1. bare Cu(111), reaction Ru(tmm)(CO)3 → Ru(tmm)(CO)2* + CO* (Ru(tmm)(CO)3 = tricarbonyl(trimethylenemethane)ruthenium) at a full inhibitor layer of trichloro(propyl)silane (bound by Si(nPr)Cl3 → SiC3H7Cl2* + Cl*; 2.0 per nm²), less one molecule per cell,, 1.48 nm² cell: r²SCAN+rVV10 (remark: not checked against measurements; the inhibitors move aside, over an unknown barrier) E(adsorbed products) − E(separated reactants) -1.43 eV